Calculated properties

## the reaction CH2NH* → CH2N* + H* on Al/Cu-terminated θ-CuAl2(101)
rev-vdW-DF2 results
remark: this method missed its lab check
activation barrier from the adsorbed reactant: 1.23 eV
energy of the transition state relative to the gas-phase reactant: -0.44 eV